Computed values

## amorphous SiO2 with a surface fluorine density of 4.1 nm⁻², surface Si atom (bonded to F and 3 O, and to N of the adsorbate; 1.4 Å below the adsorbate-free surface's top heavy atom) beside intact adsorbed pyridine, 0.69 nm⁻² coverage
r²SCAN on r²SCAN+rVV10 geometries results
remark: one small patch, and a learned potential made the glass; the surface is metastable, as it has a lower form
Bader charge on Si in the ground state: 3.25 e
final-state partial charge on Si from Bader analysis, including the charge of the core hole: 3.43 e